Computed values

In₄As₃P (I4̄2m, No. 121) by r2SCAN+rVV10 => magnetization M 0.00 μB/atom